Simulation summary

We ran transition-state theory with Eckart tunneling on ωB97M-V//ωB97X-D3(BJ) on the gas-phase abstraction TaCl5 + GeH3 → TaCl4 + GeH3Cl (remark: not checked against measurements; overstated, as the saddle lies below the reactants; strong spin-orbit coupling is left out) and found that its log₁₀ reaction probability per collision (100 °C, high-pressure limit) is -1.5, its log₁₀ reaction probability per collision (200 °C, high-pressure limit) is -2.1, its log₁₀ reaction probability per collision (300 °C, high-pressure limit) is -2.5 and its log₁₀ reaction probability per collision (400 °C, high-pressure limit) is -2.7.
We ran transition-state theory with Eckart tunneling on ωB97M-V//ωB97X-D3(BJ) on the gas-phase formation of WO2(OOH)Cl and HCl from WO2Cl2 and H2O2 by protonolysis (remark: this method missed its lab check on rates) and found that its log₁₀ reaction probability per collision (100 °C, high-pressure limit) is -10.9, its log₁₀ reaction probability per collision (200 °C, high-pressure limit) is -9.8, its log₁₀ reaction probability per collision (300 °C, high-pressure limit) is -9.0 and its log₁₀ reaction probability per collision (400 °C, high-pressure limit) is -8.4.
When the gas-phase formation of RhCl2F4 and HF from RhClF5 and HCl by protonolysis is calculated with transition-state theory with Eckart tunneling on ωB97M-V//ωB97X-D3(BJ) (remark: this method missed its lab check on rates; in ωB97M-V at 300 °C it's limited by collisions, so only an upper bound; overstated, as the saddle lies below the reactants; another path may be far faster), the log₁₀ reaction probability per collision (100 °C, high-pressure limit) is 0.0, the log₁₀ reaction probability per collision (200 °C, high-pressure limit) is -0.1, the log₁₀ reaction probability per collision (300 °C, high-pressure limit) is -0.2 and the log₁₀ reaction probability per collision (400 °C, high-pressure limit) is -0.5.
We ran transition-state theory with Eckart tunneling on ωB97M-V//ωB97X-D3(BJ) on the gas-phase abstraction by CH3 from Rh(N,N'-dimethylacetamidinate)(CO)2, giving Rh(CH3NC(CH2)NCH3)(CO)2 + CH4 (Me-amd: N,N'-dimethylacetamidinate) (remark: not checked against measurements) and found that its log₁₀ reaction probability per collision (100 °C, high-pressure limit) is -9.6, its log₁₀ reaction probability per collision (200 °C, high-pressure limit) is -8.8, its log₁₀ reaction probability per collision (300 °C, high-pressure limit) is -8.1 and its log₁₀ reaction probability per collision (400 °C, high-pressure limit) is -7.6.